Relaxed structures from a DFT study of these cases:
- W on Zn's site with added H near the interface of amorphous Al2O3 on amorphous InGaZn4O7
- W on Zn's site near the interface of amorphous Al2O3 on amorphous InGaZn4O7

They can include metastable forms and reference structures, such as a clean host or a free molecule. Learned potentials proposed many of the starting structures, and made any amorphous part.

A periodic cell (Al52Ga11In11O155WZn43, charge +2), relaxed in r2SCAN:
273
Lattice="11 0 0 0 11 0 0 0 25.5228" pbc="T T T"
O 2.177 0.325 0.031
Al 3.616 1.358 0.069
Zn 3.556 4.395 0.057
Zn 0.542 1.319 0.207
O 5.521 3.914 0.181
O 8.547 7.733 0.191
Al 10.68 4.569 0.368
Zn 2.228 6.973 0.416
Zn 10.507 7.899 0.415
Zn 5.086 8.65 0.402
Ga 6.649 0.505 0.523
O 7.004 9.734 0.598
In 7.541 5.803 0.657
O 3.212 8.845 0.824
Zn 8.614 2.334 1.418
O 6.017 7.188 1.444
O 2.974 5.584 1.463
O 3.926 1.902 1.726
O 10.409 1.57 1.839
O 6.863 1.388 2.129
O 7.753 4.012 2.08
O 0.88 7.591 2.062
In 7.736 8.444 2.129
O 10.835 4.47 2.166
In 5.692 3.205 2.262
Zn 4.446 6.524 2.365
Zn 1.341 5.695 2.607
O 8.753 6.643 2.647
Zn 2.336 8.885 2.656
Zn 10.69 10.9 2.782
O 9.514 9.379 2.948
Ga 3.016 0.948 3.046
O 1.643 10.674 3.055
Zn 0.327 2.772 3.169
O 4.877 4.887 3.315
Zn 10.448 7.662 3.454
O 3.779 7.88 3.64
In 8.959 4.817 3.653
O 6.92 9.572 3.656
Zn 6.288 0.599 3.818
O 4.383 10.977 3.8
O 2.134 2.411 3.86
O 5.405 2.51 4.396
Zn 5.213 8.983 4.422
O 1.937 5.42 4.477
In 3.452 3.84 4.619
Ga 8.621 10.008 4.596
O 10.201 3.348 4.734
O 10.249 0.159 4.785
Zn 5.7 5.813 4.81
O 0.925 8.324 4.754
O 9.964 6.26 5.116
Zn 2.602 7.259 5.089
O 7.527 5.048 5.245
Zn 0.995 10.277 5.174
O 7.617 0.429 5.345
O 6.32 7.415 5.594
Zn 4.269 0.599 5.655
Zn 9.372 1.6 5.814
In 0.393 4.786 5.806
O 8.9 8.631 5.794
Ga 8.099 6.864 5.889
O 2.419 0.269 6.145
In 6.391 3.305 6.135
O 4.615 4.709 6.088
O 4.948 9.774 6.194
In 10.758 7.875 6.497
Zn 1.412 1.674 6.821
O 1.828 3.56 6.779
O 3.222 7.681 6.87
Zn 6.539 10.819 6.859
O 8.154 2.511 7.041
O 5.313 1.502 7.073
Zn 5.277 8.151 7.214
O 0.759 9.477 7.27
Zn 2.83 9.614 7.327
O 10.658 1.5 7.531
O 0.596 6.167 7.489
O 8.703 6.893 7.719
Zn 4.662 5.138 7.977
O 6.237 4.056 8.212
Zn 2.356 6.75 8.293
Zn 9.643 2.913 8.396
O 6.667 9.686 8.412
Zn 10.913 10.762 8.397
O 5.588 6.794 8.549
Zn 4.065 1.151 8.57
Zn 6.91 2.261 8.606
Ga 1.968 3.721 8.648
Zn 7.29 5.662 8.766
O 3.848 10.245 8.882
Zn 10.316 5.767 8.984
In 8.25 8.536 8.983
O 2.471 2.047 9.186
O 8.83 4.553 9.211
O 3.154 5.011 9.206
O 0.373 3.977 9.488
O 9.43 10.128 9.577
O 5.618 1.41 9.831
O 8.492 2.088 9.927
O 1.086 10.579 9.945
O 2.537 7.534 10.008
Zn 5.769 10.344 10.08
O 10.527 7.048 10.435
O 7.568 7.175 10.417
Zn 5.554 7.461 10.354
In 2.861 9.553 10.613
Ga 8.696 0.478 10.776
In 1.411 1.347 10.937
Ga 8.486 3.728 10.878
Ga 5.57 2.519 11.236
Zn 3.56 5.269 11.18
Ga 1.185 7.196 11.191
Zn 10.699 9.761 11.202
O 6.737 3.943 11.327
O 4.835 9.036 11.306
Zn 0.46 4.395 11.408
O 7.258 10.595 11.383
O 10.273 0.744 11.706
Zn 8.992 7.105 11.746
O 2.973 0.279 11.882
O 9.613 4.744 11.874
O 5.026 6.314 11.869
O 4.181 3.514 12.046
O 1.219 8.803 12.049
O 1.805 5.685 12.151
O 0.867 2.76 12.328
Zn 6.585 5.454 12.59
O 9.423 8.878 12.608
O 5.394 1.48 12.818
O 8.315 2.187 13.005
Zn 4.768 7.925 12.992
Zn 7.673 9.68 12.992
Ga 10.14 2.047 13.194
Al 3.957 0.405 13.268
O 8.068 6.346 13.533
Zn 0.046 8.654 13.661
Zn 9.678 5.276 13.763
W 4.587 3.155 13.907
O 3.059 7.489 13.896
Al 2.044 6.021 14.016
O 0.198 6.709 14.118
O 6.431 8.48 14.087
Zn 1.573 2.613 14.22
O 5.833 4.512 14.215
O 0.231 1.141 14.336
O 3.371 1.711 14.317
Ga 7.017 1.867 14.297
O 2.958 4.319 14.301
O 4.2 9.981 14.333
O 10.468 3.687 14.418
O 7.171 10.857 14.639
Al 7.621 7.39 14.943
O 1.265 9.603 14.87
Al 2.863 8.86 14.979
Al 5.769 9.862 15.293
Al 0.358 10.969 15.57
O 1.694 5.862 15.836
O 9.129 7.812 15.807
O 7.968 1.859 15.951
Al 0.122 6.753 15.953
O 9.713 10.374 15.987
Al 8.159 0.155 16.142
O 4.597 3.277 16.074
Al 10.792 3.834 16.128
Al 5.891 4.943 16.065
O 4.294 5.75 16.089
O 1.52 3.22 16.224
Al 2.958 4.463 16.191
O 6.763 6.511 16.168
O 5.323 0.199 16.582
O 10.095 5.456 16.558
O 3.196 8.373 16.622
O 6.412 8.976 16.694
O 7.403 4.249 16.906
O 0.902 0.556 17.05
Al 9.769 8.927 17.017
Al 4.87 1.838 17.117
O 0.37 8.159 17.064
O 9.913 2.971 17.306
Al 3.586 6.5 17.536
Al 1.619 2.002 17.554
Al 8.007 2.638 17.563
Al 8.601 5.384 17.569
Al 6.443 7.508 17.8
O 7.726 10.944 17.839
O 3.306 1.568 17.927
Al 1.934 8.646 17.871
O 3.045 4.738 17.96
Al 6.062 10.274 18.033
O 6.183 2.428 18.195
O 5.105 6.516 18.471
O 7.826 6.648 18.532
O 2.454 7.202 18.677
O 9.523 9.426 18.694
O 2.24 10.061 18.837
O 1.122 2.942 18.951
O 8.807 1.907 19.089
Al 10.224 3.087 19.14
O 9.148 4.577 19.117
O 5.908 8.822 19.07
Al 8.949 0.143 19.288
Al 3.344 0.381 19.267
O 5.109 0.189 19.355
Al 2.515 4.185 19.539
Al 5.763 3.112 19.753
O 3.962 3.108 20.117
O 6.484 4.707 20.087
O 1.13 5.303 20.094
Al 5.213 5.931 20.138
O 0.749 8.419 20.143
Al 10.02 8.508 20.1
Al 8.185 5.64 20.184
O 10.682 0.264 20.281
Al 2.021 6.967 20.378
Al 1.196 10.158 20.437
O 9.335 7.003 20.491
Al 5.022 8.652 20.603
O 7.764 10.798 20.596
O 3.577 5.582 20.655
O 2.455 0.441 20.802
Al 6.122 0.358 20.922
O 10.536 3.038 20.966
O 3.3 8.343 21.013
O 5.931 2.088 21.177
O 5.866 7.178 21.212
Al 0.568 4.375 21.457
Al 10.748 1.435 21.697
O 9.544 9.194 21.677
O 5.291 9.992 21.683
Al 4.268 2.633 21.868
O 2.19 3.765 22.052
O 8.378 5.556 22.052
O 1.83 6.641 22.173
Al 9.033 7.3 22.224
Al 8.413 10.478 22.264
O 0.967 10.068 22.369
O 9.238 1.129 22.548
Al 3.286 5.339 22.538
Al 2.359 0.321 22.599
O 3.975 1.145 22.782
O 4.717 4.093 22.822
Al 2.971 8.077 22.791
O 6.835 0.327 23.012
O 1.074 1.615 22.958
O 10.785 4.812 22.995
O 7.634 7.956 23.021
Al 5.975 7.233 23.109
O 4.213 6.833 23.179
O 10.441 7.497 23.312
O 7.55 3.383 23.409
Al 8.955 4.579 23.365
Al 10.628 9.318 23.394
Al 5.065 10.569 23.416
O 3.257 9.853 23.525
Al 7.899 1.666 23.567
Al 0.822 6.352 23.693
Al 1.649 3.26 23.793
O 8.97 9.949 23.929
Al 6.039 4.222 24.006
O 2.278 5.086 24.109
O 5.753 8.872 24.119
O 6.541 5.884 24.213
O 1.941 7.865 24.267
Al 7.701 8.891 24.579
O 3.042 2.737 24.756
O 5.046 0.42 25.114
O 0.407 3.155 25.133
O 0.301 9.552 25.108
Al 2.127 9.575 25.053
O 9.067 4.714 25.153
O 8.016 1.484 25.293
O 0.333 6.134 25.449

A periodic cell (Al52Ga11In11O155WZn43, net moment 2 μB), relaxed in r2SCAN:
273
Lattice="11 0 0 0 11 0 0 0 25.5228" pbc="T T T"
Al 3.613 1.357 0.053
Zn 3.547 4.393 0.065
Zn 0.539 1.323 0.226
O 5.502 3.896 0.174
O 8.549 7.746 0.182
Al 10.676 4.567 0.36
Zn 2.207 6.989 0.437
Zn 10.5 7.898 0.442
Zn 5.074 8.642 0.403
Ga 6.633 0.504 0.53
O 7 9.735 0.592
In 7.552 5.804 0.682
O 3.199 8.858 0.821
Zn 8.6 2.316 1.44
O 6 7.192 1.436
O 2.968 5.589 1.456
O 3.924 1.882 1.709
O 10.396 1.546 1.829
O 6.85 1.377 2.134
O 7.729 3.993 2.07
O 10.836 4.457 2.148
O 0.869 7.578 2.055
In 7.726 8.441 2.135
In 5.669 3.198 2.284
Zn 4.444 6.51 2.384
Zn 1.343 5.668 2.623
O 8.71 6.6 2.587
Zn 2.323 8.879 2.679
Zn 10.684 10.883 2.798
Ga 3.013 0.945 3.049
O 9.512 9.344 2.959
O 1.639 10.675 3.022
Zn 0.314 2.758 3.171
O 4.848 4.872 3.335
Zn 10.449 7.636 3.468
O 3.774 7.88 3.637
In 8.934 4.798 3.651
O 6.922 9.573 3.66
Zn 6.289 0.603 3.841
O 2.13 2.414 3.826
O 4.381 10.969 3.794
O 5.408 2.497 4.409
Zn 5.21 8.981 4.431
O 1.921 5.418 4.489
Ga 8.618 9.998 4.619
O 10.169 3.327 4.715
In 3.419 3.822 4.688
O 0.937 8.333 4.737
O 10.239 0.145 4.783
Zn 5.689 5.797 4.826
O 9.95 6.276 5.071
Zn 2.598 7.247 5.095
O 7.519 5.036 5.25
Zn 0.988 10.287 5.202
O 7.62 0.427 5.36
O 6.317 7.414 5.582
Zn 4.271 0.608 5.655
Zn 9.382 1.607 5.829
In 0.368 4.754 5.819
O 8.889 8.633 5.835
Ga 8.092 6.85 5.897
O 2.427 0.274 6.14
O 4.626 4.704 6.114
In 6.397 3.291 6.163
O 4.956 9.781 6.197
In 10.768 7.867 6.486
O 1.88 3.552 6.759
Zn 1.459 1.653 6.946
O 3.233 7.684 6.865
Zn 6.54 10.833 6.886
O 5.316 1.503 7.078
O 8.158 2.503 7.074
Zn 5.286 8.153 7.219
O 0.767 9.484 7.236
Zn 2.847 9.62 7.323
O 10.656 1.495 7.536
O 0.594 6.164 7.48
O 8.692 6.841 7.719
Zn 4.669 5.136 8.004
O 6.24 4.052 8.233
Zn 2.361 6.735 8.277
Zn 9.656 2.928 8.421
O 6.662 9.676 8.422
Zn 10.888 10.74 8.37
Zn 4.091 1.162 8.587
Ga 1.985 3.735 8.638
O 5.591 6.795 8.551
Zn 6.94 2.288 8.67
Zn 7.29 5.637 8.828
O 3.854 10.256 8.885
Zn 10.285 5.76 8.965
In 8.247 8.509 8.962
O 2.431 2.015 9.122
O 3.166 5.002 9.239
O 8.822 4.529 9.293
O 0.379 3.978 9.464
O 9.425 10.105 9.559
O 5.629 1.408 9.854
O 1.075 10.543 9.904
O 8.535 2.071 9.959
O 2.537 7.55 9.973
Zn 5.785 10.34 10.104
O 10.529 7.079 10.386
O 7.563 7.169 10.413
Zn 5.546 7.446 10.361
In 2.86 9.547 10.603
Ga 8.728 0.447 10.773
In 1.374 1.316 10.9
Ga 8.494 3.678 10.986
Ga 1.192 7.18 11.149
Zn 3.573 5.198 11.244
Zn 10.698 9.689 11.162
Ga 5.566 2.461 11.315
O 6.724 3.909 11.345
O 4.831 9.031 11.309
Zn 0.445 4.417 11.381
O 7.284 10.587 11.39
O 10.3 0.668 11.728
Zn 8.994 7.047 11.73
O 2.857 0.228 11.912
O 9.614 4.832 11.874
O 5.028 6.301 11.869
O 1.221 8.771 12.038
O 4.161 3.458 12.064
O 1.792 5.691 12.135
O 0.841 2.763 12.273
Zn 6.553 5.4 12.65
O 9.425 8.834 12.601
O 5.299 1.321 12.793
O 8.412 2.282 12.933
Zn 4.769 7.908 12.993
Zn 7.694 9.674 13
Ga 10.213 2.034 13.171
Al 3.866 0.371 13.282
O 8.066 6.341 13.559
Zn 0.059 8.649 13.646
Zn 9.683 5.293 13.781
W 4.671 3.074 13.929
O 3.061 7.483 13.904
Al 2.049 6.014 14.02
O 0.214 6.716 14.148
O 6.427 8.48 14.088
Ga 7.068 2.022 14.246
Zn 1.638 2.704 14.168
O 0.298 1.191 14.349
O 3.345 1.684 14.341
O 2.91 4.374 14.276
O 5.811 4.615 14.275
O 10.518 3.724 14.416
O 4.186 9.959 14.35
O 7.205 10.855 14.629
Al 7.616 7.398 14.942
O 1.274 9.605 14.87
Al 2.869 8.848 14.988
Al 5.781 9.888 15.265
Al 0.4 10.996 15.561
O 9.102 7.857 15.82
O 8.036 1.893 15.911
O 1.717 5.905 15.887
Al 5.899 4.979 16.035
Al 0.147 6.768 15.972
O 9.749 10.414 15.976
Al 8.186 0.191 16.092
O 4.615 3.266 16.052
Al 10.819 3.864 16.125
O 4.303 5.766 16.123
O 1.534 3.251 16.245
Al 2.974 4.478 16.162
O 6.794 6.531 16.208
O 5.331 0.22 16.569
O 10.092 5.485 16.565
O 3.186 8.375 16.64
O 6.347 8.98 16.695
O 7.406 4.26 16.903
Al 9.772 8.967 17
O 0.924 0.564 17.059
Al 4.874 1.845 17.103
O 0.362 8.183 17.075
O 9.94 2.997 17.304
Al 1.63 2.023 17.546
Al 8.028 2.655 17.53
Al 3.56 6.504 17.54
Al 8.582 5.416 17.556
Al 6.43 7.528 17.806
O 7.739 10.948 17.795
O 3.315 1.58 17.93
Al 1.927 8.654 17.873
O 3.061 4.728 17.963
Al 6.066 10.285 18.006
O 6.194 2.427 18.183
O 5.073 6.575 18.499
O 7.803 6.654 18.559
O 2.422 7.201 18.679
O 9.526 9.441 18.69
O 2.24 10.063 18.846
O 1.13 2.939 18.965
O 8.816 1.914 19.062
Al 10.228 3.104 19.128
O 9.142 4.591 19.107
O 5.955 8.852 19.089
O 5.107 0.194 19.343
Al 8.947 0.153 19.26
Al 3.343 0.388 19.261
Al 2.515 4.184 19.536
Al 5.764 3.112 19.735
O 3.965 3.106 20.12
O 6.472 4.709 20.078
O 1.125 5.307 20.09
Al 5.205 5.936 20.138
Al 10.017 8.517 20.093
Al 8.179 5.652 20.173
O 0.745 8.431 20.157
O 10.683 0.274 20.28
Al 2.014 6.97 20.379
Al 1.194 10.168 20.439
O 9.346 7.006 20.487
Al 5.036 8.649 20.595
O 7.771 10.819 20.581
O 3.572 5.578 20.658
O 2.46 0.44 20.803
Al 6.122 0.357 20.9
O 10.522 3.05 20.958
O 3.311 8.336 21.008
O 5.94 2.088 21.162
O 5.869 7.175 21.217
Al 0.559 4.382 21.451
Al 10.744 1.447 21.688
O 9.531 9.2 21.667
O 5.298 9.994 21.673
Al 4.287 2.63 21.862
O 2.178 3.774 22.045
O 8.367 5.564 22.042
O 1.829 6.647 22.17
Al 9.032 7.307 22.217
Al 8.414 10.493 22.254
O 0.959 10.077 22.373
O 9.236 1.142 22.546
Al 3.281 5.333 22.536
Al 2.357 0.326 22.602
O 3.979 1.145 22.774
O 4.717 4.09 22.818
Al 2.978 8.072 22.787
O 1.073 1.626 22.938
O 6.837 0.329 23.003
O 10.772 4.825 22.983
O 7.634 7.956 23.023
Al 5.978 7.227 23.113
O 4.215 6.824 23.177
O 10.443 7.504 23.295
O 7.542 3.385 23.403
Al 8.941 4.59 23.36
Al 10.624 9.32 23.398
Al 5.068 10.564 23.408
O 3.26 9.847 23.508
Al 7.895 1.67 23.571
Al 0.82 6.357 23.692
Al 1.646 3.262 23.785
O 8.968 9.957 23.919
Al 6.032 4.222 24.017
O 2.271 5.084 24.101
O 5.748 8.869 24.113
O 6.544 5.881 24.216
O 1.946 7.862 24.263
Al 7.701 8.897 24.579
O 3.04 2.74 24.743
Al 2.122 9.572 25.044
O 5.041 0.416 25.099
O 0.401 3.154 25.116
O 9.063 4.718 25.142
O 0.297 9.541 25.106
O 8 1.484 25.294
O 0.324 6.135 25.436
O 2.168 0.333 25.494

A periodic cell (Al52Ga11In11O155WZn43), relaxed in r2SCAN:
273
Lattice="11 0 0 0 11 0 0 0 25.5228" pbc="T T T"
Al 3.627 1.349 0.047
Zn 3.581 4.393 0.07
O 5.531 3.899 0.152
O 8.561 7.739 0.155
Zn 0.562 1.331 0.256
Al 10.685 4.566 0.362
Zn 2.213 6.997 0.437
Zn 5.083 8.627 0.403
Ga 6.635 0.485 0.532
Zn 10.499 7.885 0.479
O 6.999 9.714 0.59
In 7.553 5.786 0.682
O 3.2 8.855 0.79
Zn 8.61 2.286 1.442
O 2.988 5.596 1.44
O 5.998 7.188 1.415
O 3.949 1.865 1.7
O 10.405 1.529 1.829
O 6.86 1.355 2.129
O 7.733 3.955 2.055
O 10.85 4.455 2.141
O 0.879 7.59 2.069
In 7.74 8.426 2.146
In 5.683 3.177 2.3
Zn 4.467 6.498 2.398
O 8.661 6.553 2.512
Zn 1.356 5.662 2.606
Zn 2.366 8.896 2.663
Zn 10.71 10.881 2.829
O 9.542 9.325 2.989
O 1.674 10.682 3.01
Ga 3.054 0.948 3.07
Zn 0.318 2.758 3.183
O 4.87 4.852 3.335
Zn 10.52 7.669 3.531
In 8.926 4.797 3.633
O 3.809 7.903 3.615
O 6.969 9.569 3.684
Zn 6.348 0.583 3.848
O 2.147 2.419 3.813
O 4.425 10.954 3.791
Zn 5.226 9.012 4.448
O 5.417 2.457 4.458
O 1.933 5.466 4.467
O 10.168 3.341 4.71
In 3.408 3.845 4.705
Ga 8.668 9.999 4.653
O 10.3 0.153 4.811
Zn 5.737 5.787 4.825
O 0.978 8.408 4.804
O 9.926 6.356 5.01
Zn 2.627 7.276 5.073
Zn 1.085 10.36 5.211
O 7.55 5.017 5.263
O 7.68 0.442 5.369
Zn 4.39 0.693 5.648
O 6.373 7.42 5.557
In 0.339 4.833 5.772
Zn 9.415 1.619 5.874
Ga 8.149 6.864 5.903
O 8.922 8.682 5.939
O 2.529 0.349 6.123
O 4.662 4.706 6.099
In 6.459 3.289 6.193
O 5.024 9.826 6.234
In 10.833 8.031 6.567
O 1.889 3.61 6.667
Zn 1.46 1.712 6.829
O 3.311 7.754 6.808
Zn 6.652 10.822 6.929
O 5.462 1.498 7.138
O 8.191 2.487 7.156
Zn 5.369 8.145 7.192
Zn 2.982 9.69 7.311
O 0.585 6.235 7.43
O 0.888 9.598 7.391
O 10.726 1.526 7.575
O 8.641 6.782 7.742
Zn 4.661 5.152 7.967
Zn 2.375 6.829 8.176
O 6.215 4.056 8.251
Zn 9.665 2.909 8.487
Ga 1.965 3.855 8.522
O 5.558 6.795 8.548
O 6.764 9.669 8.473
Zn 4.209 1.257 8.583
Zn 0.06 10.87 8.571
Zn 6.92 2.33 8.778
Zn 7.262 5.629 8.845
Zn 10.192 5.741 8.834
In 8.354 8.473 9.045
O 3.87 10.372 8.954
O 2.628 2.229 9.07
O 3.11 5.15 9.165
O 0.37 4.043 9.389
O 8.773 4.491 9.374
O 9.506 10.129 9.659
O 2.351 7.8 9.794
O 5.593 1.495 10.048
O 8.538 2.045 10.06
Zn 5.682 10.288 10.062
O 10.341 7.171 10.186
O 1.126 10.976 10.245
O 7.485 7.14 10.443
Zn 5.501 7.366 10.372
Ga 8.516 0.353 10.742
In 2.825 9.662 10.658
Ga 1.006 7.321 10.889
In 2.042 1.714 11
Ga 8.4 3.684 11.069
Zn 3.481 5.168 11.127
O 6.598 3.962 11.345
Zn 0.318 4.426 11.298
O 4.727 8.91 11.263
Zn 10.754 9.947 11.315
O 7.092 10.488 11.414
Ga 5.371 2.595 11.47
Zn 8.944 6.976 11.706
O 3.325 0.352 11.937
O 9.547 4.956 11.877
O 1.643 5.84 11.915
O 3.711 3.335 11.971
O 4.906 6.196 11.958
O 1.141 8.779 12.017
O 9.705 0.321 12.163
O 0.603 2.683 12.167
Zn 6.496 5.385 12.694
O 9.352 8.613 12.725
O 8.395 2.582 12.917
Zn 4.774 7.918 12.948
Zn 7.755 9.663 13.009
Ga 10.085 1.867 13.061
O 5.473 1.78 13.301
Al 4.041 0.597 13.477
Al 1.949 6.202 13.679
O 7.962 6.271 13.664
Zn 0.003 8.602 13.662
Zn 9.564 5.253 13.807
O 3.05 7.559 13.882
Zn 1.378 2.735 14.079
O 2.513 4.537 14.096
O 6.328 8.422 14.113
Ga 7.116 2.306 14.217
W 4.258 3.537 14.196
O 6.32 4.085 14.243
O 3.173 1.88 14.312
O 0.308 6.686 14.288
O 0.129 1.227 14.4
O 10.497 3.778 14.44
O 4.192 10.082 14.422
O 7.187 10.771 14.617
O 1.251 9.625 14.822
Al 7.509 7.358 15.003
Al 2.869 8.934 14.962
Al 5.807 9.807 15.282
O 4.398 5.082 15.508
Al 0.342 10.972 15.539
O 7.96 1.892 15.839
O 5.215 2.81 15.851
O 8.993 7.717 15.945
Al 8.153 0.169 16.029
Al 6.14 4.676 15.972
O 9.708 10.351 15.957
Al 10.716 3.774 16.139
Al 2.732 4.492 16.096
O 6.555 6.408 16.136
Al 0.309 6.729 16.088
O 1.444 3.253 16.228
O 1.982 6.112 16.175
O 5.342 0.054 16.635
O 3.207 8.397 16.616
O 10.274 5.437 16.7
O 6.515 8.901 16.683
O 7.604 4.226 16.931
O 0.953 0.533 17.008
Al 9.706 8.91 16.998
O 0.356 8.226 17.068
Al 4.975 1.686 17.159
O 9.911 2.875 17.33
Al 1.658 1.986 17.51
Al 3.361 6.517 17.458
Al 8.042 2.561 17.564
Al 8.733 5.39 17.641
Al 6.386 7.415 17.723
O 7.755 0.019 17.773
O 3.158 4.671 17.84
O 3.353 1.562 17.889
Al 1.926 8.713 17.863
Al 6.132 10.199 18.032
O 6.242 2.416 18.212
O 4.972 6.468 18.292
O 7.765 6.582 18.511
O 2.377 7.236 18.675
O 9.491 9.434 18.68
O 1.168 2.933 18.91
O 2.257 10.09 18.85
O 5.859 8.749 19.028
O 8.81 1.916 19.144
Al 10.254 3.064 19.162
O 9.223 4.59 19.179
Al 8.959 0.149 19.277
O 5.146 0.178 19.341
Al 3.376 0.4 19.278
Al 2.559 4.181 19.466
Al 5.778 3.103 19.752
O 6.466 4.716 20.032
O 1.157 5.274 20.05
Al 5.188 5.94 20.012
O 3.971 3.087 20.075
Al 10.007 8.534 20.089
Al 8.164 5.637 20.188
O 0.734 8.436 20.152
O 10.693 0.261 20.26
Al 2.004 6.967 20.373
O 9.281 7.04 20.449
Al 1.206 10.166 20.45
O 3.575 5.568 20.576
Al 5.009 8.639 20.586
O 7.759 10.776 20.564
O 2.47 0.447 20.808
Al 6.133 0.361 20.945
O 10.6 3.006 20.955
O 3.286 8.334 20.992
O 5.851 7.148 21.14
O 5.924 2.093 21.174
Al 0.622 4.352 21.438
Al 10.766 1.409 21.707
O 9.55 9.205 21.665
O 5.287 9.975 21.66
Al 4.237 2.644 21.858
O 2.248 3.74 22.031
O 8.397 5.553 22.03
O 1.839 6.61 22.144
Al 9.035 7.302 22.201
Al 8.41 10.468 22.25
O 0.948 10.1 22.368
O 9.236 1.12 22.524
Al 3.309 5.326 22.516
Al 2.363 0.33 22.619
O 3.985 1.142 22.766
O 4.74 4.101 22.785
Al 2.982 8.064 22.776
O 1.088 1.632 22.944
O 6.832 0.325 22.955
O 10.809 4.796 22.957
O 7.626 7.97 22.972
O 4.227 6.823 23.126
Al 5.986 7.215 23.079
O 10.456 7.485 23.257
O 7.565 3.376 23.377
Al 8.971 4.574 23.352
Al 10.622 9.306 23.401
Al 5.063 10.542 23.407
O 3.26 9.834 23.485
Al 7.899 1.658 23.558
Al 0.835 6.343 23.684
Al 1.668 3.264 23.799
O 8.96 9.944 23.912
Al 6.053 4.219 23.995
O 2.291 5.078 24.077
O 5.75 8.856 24.097
O 6.561 5.881 24.175
O 1.952 7.847 24.236
Al 7.698 8.877 24.574
O 3.072 2.743 24.738
Al 2.119 9.565 25.028
O 5.049 0.399 25.081
O 0.425 3.157 25.122
O 9.082 4.716 25.123
O 0.301 9.514 25.094
O 7.992 1.464 25.276
O 2.175 0.334 25.442
O 0.339 6.133 25.426
